DFT results

Compound; Case; Theory; Remark; ECoN in cation layer 1 from the surface (mean of both sides); ECoN in cation layer 2 from the surface (mean of both sides); ECoN in cation layer 3 from the surface (mean of both sides); ECoN in cation layer 4 from the surface (mean of both sides)
free-standing (110) slab of polar orthorhombic (Pca21) ZrO₂ with 8 cation layers; polar axis c, at +1.5% biaxial strain, bare; r²SCAN+rVV10; not checked against measurements; 5.1; 6.5; 6.8; 6.7